Simulation summary

| Crystal | Symmetry | Case | Method | Remark | Result |
|---|---|---|---|---|---|
| V3FeAl2C2 | P3m1 | +1% biaxial strain in the (0001) plane | SOGGA | - | net magnetization 0.23 μ_B/atom |
| BaSrZnBi2 | Cmc21 | - | r²SCAN | doubtful: the gap is so narrow that the bands may be inverted | m_h* (harmonic average over directions) 0.147 m_0 |
| Fe7Ni2 | P-3m1, #164 | +3.6% (0001) biaxial strain | GGA-PBEsol | - | lattice parameter along the a axis 4.124 Å; unit-cell parameter c 7.145 Å; theoretical density 8.020 g/cc; mean distance to the closest neighbouring atom 2.376 Å; shortest Ni nearest-neighbour distance 2.378 Å; maximum first-shell Ni–neighbour separation r_max 2.514 Å |
| Ba2CoPtN | P4/mmm | at 6 GPa | HISS | - | calculated bandgap energy 0.00 eV |
| B2Cl3I3 | P-6, #174 | - | PET-OMAD-S+D3(BJ) (machine-learned potential) | - | cell volume per atom 30.7 Å^3/atom |
| Fe6Ga2N | P4/mmm, #123 | - | SevenNet-l3i5 (machine-learned potential) | - | cell volume per atom 11.3 Å^3/atom |
| Ba2VO3 | C2/m, #12 | - | rMS-RPBEl | - | largest local magnetic moment (spin contribution) 2.388 Bohr magnetons |
| TaSe5 | Cmcm, #63 | +1% biaxial (100) strain at constant perpendicular cell length | optB88-vdW | - | near-Fermi-level density of states (DOS, window half-width ≈ 0.4 eV) 0.355 states/eV per atom |
| Rh5Al3 | Cmmm, #65 | - | v2-sregTM | - | near-Fermi-level density of states (DOS, window half-width ≈ 0.2 eV) 0.545 states/eV per atom |
| CrAl12 | Im-3, #204 | - | GGA-PBEsol | - | lattice parameter along the a axis 7.458 Å; theoretical density 3.009 g/cc; mean distance to the closest neighbouring atom 2.657 Å |
| Al2PbZrO6 | R3 | R3 order with 54% unlike pairs | r²SCAN | - | theoretical density 6.734 g/cc; mean distance to the closest neighbouring atom 1.972 Å; lattice parameter along the a axis 5.251 Å; unit-cell parameter c 27.78 Å |
| InSb4Te7 | P-3m1, #164 | +1.6% (0001) biaxial strain | optB88-vdW | - | near-Fermi-level density of states (DOS, window half-width ≈ 0.4 eV) 0.269 states/eV per atom |
| Nb5Ir4Pd | P4/mmm | - | r²SCAN | - | cell volume per atom 15.9 Å^3/atom |
| Mg3PN3 | P6_3/mmc, #194 | - | PET-OMAD-S+D3(BJ) (machine-learned potential) | - | cell volume per atom 12.8 Å^3/atom |
| RbK2Cu3Bi2 | R-3m, #166 | - | HSE06 | - | calculated minimum direct band gap 1.732 eV; Hill shear modulus 9.70 GPa; VRH Young's modulus 24.70 GPa; elastic constant C11 30.97 GPa; elastic constant C12 10.48 GPa; elastic constant C13 11.94 GPa |
| VAu3 | P6_3/mmc, #194 | - | MACE-MPA-0 (machine-learned potential) | not the ground state | incompressibility 132 GPa |
| Hf2NiSi3 | Fmmm, #69 | - | MACE-MPA-0 (machine-learned potential) | without LO-TO splitting | highest phonon wavenumber at q = 0 (without LO–TO splitting) 505 cm-1 |
| InAlSbAs | P3m1, #156 | - | HSE06 | - | calculated bandgap energy 0.65 eV |
| InAl2GaSb3As | Pm, #6 | - | r²SCAN | - | cell volume per atom 29.0 Å^3/atom |
| BaCoO2H | P4/mmm, #123 | - | AM05 | - | elastic constant C13 84.01 GPa; elastic constant C33 186.8 GPa; elastic constant C44 95.06 GPa; largest local magnetic moment (spin contribution) 1.576 Bohr magnetons; ν_VRH 0.246; polycrystalline longitudinal elastic wave velocity v_l 5.989 km s⁻¹ |
| Sr2RhFeSn2 | P-4m2 | - | r²SCAN | not the ground state | net magnetization 0.48 μ_B/atom |
| ScIr2In | Fm-3m, #225 | - | HSE06 | - | calculated bandgap energy 0.00 eV |
| C16H16N2O4 | P-1, #2 | - | r2SCAN+D3(BJ) | doubtful | m_h* (harmonic average over directions) 2.739 m_0 |
| MgGaF5 | C2/c, #15 | -3.6% (100) biaxial strain | HSE06 | - | lattice parameter along the a axis 8.381 Å; cell parameter along the b axis 5.786 Å; unit-cell parameter c 7.191 Å; theoretical density 4.003 g/cc; mean distance to the closest neighbouring atom 1.858 Å; shortest F nearest-neighbour distance 1.830 Å |
| CdMgSe2 | P3m1, #156 | - | r²SCAN | - | heat of formation -1.11 eV per atom |
| MnCo2Al5 | I4/mmm | - | r²SCAN | doubtful: it includes the strain energy of another functional's geometry | heat of formation -0.36 eV per atom |
| L12 TiPt3 | Pm-3m, #221 | +0.5% strain applied along the [001] axis | LDA | doubtful | near-Fermi-level density of states (DOS, window half-width ≈ 0.2 eV) 0.485 states/eV per atom |
| UCu2 | Cmcm, #63 | - | HSE06 | - | net magnetization 1.14 μ_B/atom |
| Ta4VTi5 | P4/mmm, #123 | - | MACE-MPA-0 (machine-learned potential) | - | wavenumber of the lowest-lying optical phonon at the Brillouin zone centre (negative if imaginary) 34.12 cm-1 |
| Ag2MgGeS2Se2 | Fmm2, #42 | - | GGA-PBEsol | - | cell volume per atom 23.5 Å^3/atom |
| ZrHgS2 | R-3m, #166 | - | r²SCAN | - | cell volume per atom 26.0 Å^3/atom |
| RuMn3Ag2 | Pm | - | GGA-PBEsol | - | theoretical density 9.286 g/cc; mean distance to the closest neighbouring atom 2.616 Å; lattice parameter along the a axis 4.584 Å; cell parameter along the b axis 4.497 Å; unit-cell parameter c 4.763 Å; lattice angle β of the conventional cell 118.7 deg |